DFT results

| compound | symmetry | case | theory | result |
|---|---|---|---|---|
| silicon | - | pair made of a silicon vacancy and interstitial hydrogen, charge 0, spin 1/2, about Cs symmetry, nucleus: Si with 4 Si at 2.35 to 2.36 Å, 3.81 Å from the atom with the most spin, mean of 2 alike | DD-PBE0 on HSE06 geometries | Voronoi spin population of the atom 0.038 electrons |
| 4H-silicon carbide | P63mc | pair made of an aluminum substitutional on silicon and interstitial carbon, 4H polytype, charge 0, spin 1/2, on the quasi-cubic site of Si, about Cs symmetry, nucleus: C with 3 Si at 1.85 to 1.86 Å and 1 Al at 1.94 Å, 2.84 Å from the atom with the most spin, mean of 2 alike | r2SCAN on HSE06 geometries | Voronoi spin population of the atom 0.012 electrons |
| α-quartz silica | P3221 | pair made of a boron substitutional on silicon and interstitial copper, charge +1, spin 1/2, about C1 symmetry, nucleus: Si with 4 O at 1.60 to 1.66 Å, 3.4 Å from the atom with the most spin | PBEsol on HSE06 geometries | Voronoi spin population of the atom 0.004 electrons |
| monoclinic hafnium oxide | - | interstitial titanium, charge +1, spin 1/2, about Ci symmetry, nucleus: Hf with 7 O at 2.05 to 2.24 Å, 2.96 Å from the atom with the most spin, mean of 2 alike | DD-PBE0 on HSE06 geometries | Voronoi spin population of the atom 0.043 electrons |
| β-silicon nitride | - | pair made of a silicon vacancy defect and interstitial oxygen, charge +3, spin 1/2, about C1 symmetry, nucleus: Si with 4 N at 1.71 to 1.77 Å, 2.68 Å from the atom with the most spin | HSE06 | Voronoi spin population of the atom 0.018 electrons; atomic s spin population ρ_s (PAW sphere) 0.004 electrons; local p-channel spin population (PAW-sphere projection) 0.009 electrons; atomic d spin population ρ_d (PAW sphere) 0.004 electrons |